{"compound": "InGaZnO₄ in a low-density amorphous state at 5.24 g/cm³", "system": "Zn atom (neighbours O at 1.84, 1.86, 2.07 and 2.13 Å; nearest metal Zn at 3.13 Å; 2.41 Å from the defect) at interstitial H (charge +1; as a hydroxyl; nearest metals Zn at 2.4 Å, Zn at 2.5 Å, In at 2.7 Å, Ga at 3.5 Å and In at 3.6 Å)", "method": "LAK ΔSCF on r2SCAN geometries", "remark": "not checked against measurements; a learned potential made the glass; without the cell's charged background, about 0.2 eV higher per unit of positive charge", "E_B(Zn 2p) − ⟨E_B(Zn 2p, defect-free film)⟩ [eV]": -0.05}